Task: estimate the vdW-DF result for BaSrPBr (R3m, no. 160).
Answer: volume 36.5 Å³ per atom

Task: estimate the HSE result for Pb$_5$Si$_3$ (Cm, no. 8) (on the lattice of Sn5Si3) (remark: without LO-TO splitting).
Answer: top optical phonon 353 cm⁻¹